crystal; space group; system; theory; average palladium 3d5/2 XPS binding energy (initial-state estimate) [eV]; largest initial-state Pd 3d5/2 core-level shift between any two sites [eV]
tetragonal Pd4Sn; I4/m; element: Pd; r2SCAN, initial state alone; 335.13; 0.00